Q: What does DFT (r2SCAN) give for ZrFeB4 [Cmmm]?
A: The mean Bader basin volume (Zr) is 11.4 Å³, the mean Bader basin volume (Fe) is 9.2 Å³ and the mean Bader basin volume (B) is 8.0 Å³.

Q: What does DFT (r2SCAN) give for La2PdZn3Al4 [P-4m2]?
A: The states at the Fermi level is 0.41 per eV per atom.

Q: What does DFT (r2SCAN) give for La2Pt2Au [P4/mbm]?
A: The reflectance (450 nm) is 46 %, the reflectance (550 nm) is 42 %, the reflectance (633 nm) is 50 % and the reflectance (650 nm) is 50 %.

Task: estimate the r2SCAN+rVV10 result for ordered SnTe0.8Se0.2 [I4/mmm].
Answer: elastic constant (C11) 87.6 GPa, elastic constant (C12) 51.4 GPa, elastic constant (C13) 3.5 GPa, elastic constant (C33) 135 GPa, elastic constant (C44) 17.2 GPa and elastic constant (C66) 67.0 GPa

Q: What does r2SCAN+rVV10 give for C13H11Cl3O2S4Zn [P-1]?
A: The volume is 13.2 Å³ per atom.

Q: What does r2SCAN+rVV10 give for Cs4Pa3USe12 [Im-3m]?
A: The volume is 33.0 Å³ per atom.

Q: What does r2SCAN+rVV10 give for PbSiSe3 [C2/m]?
A: The mean Bader basin volume (Pb) is 29.1 Å³, the mean Bader basin volume (Si) is 8.2 Å³ and the mean Bader basin volume (Se) is 33.6 Å³.

Task: estimate the DFT (r2SCAN) result for SrLaPd2P2 [P63/mmc].
Answer: field gradient Vzz (Sr) -3.04 ×10²¹ V/m², field gradient's asymmetry (Sr) 0.00, quadrupole coupling size (Sr) 22.4 MHz, highest NQR line (Sr) 3.74 MHz, field gradient Vzz (La) -5.11 ×10²¹ V/m² and field gradient's asymmetry (La) 0.00

Task: estimate the r2SCAN+U result for Bi2ZnCoO6 [R3].
Answer: gap slope with pressure -21.3 meV/GPa, calculated gap slope with log volume 2.47 eV, calculated least direct gap slope with log volume 0.83 eV, log moment slope with log volume 3.92 and hydrostatic bulk modulus 116 GPa

Task: estimate the DFT (r2SCAN) result for TaNb2W3 [P4/mmm].
Answer: bulk modulus 247 GPa

Q: What does DFT (r2SCAN) give for Sr2PdCuGa4 [Amm2]?
A: The absorption of a small sphere in water (400 to 700 nm) is 22 μm²/μm³ and the absorption of a small sphere in water (700 to 1350 nm) is 5.9 μm²/μm³.

Q: What does DFT (r2SCAN) give for MnPd6Sb2 [C2/m]?
A: The elastic constant (C44) is 43.7 GPa, the elastic constant (C55) is 28.3 GPa, the elastic constant (C66) is 46.4 GPa, the elastic constant (C15) is 17.0 GPa, the elastic constant (C25) is 6.4 GPa and the elastic constant (C35) is -17.1 GPa.